r2SCAN+rVV10 predicts that zinc-blende AlAs (space group F-43m) has a static permittivity of 10.2. In experiments on it, the static permittivity is 10.06 (zincblende).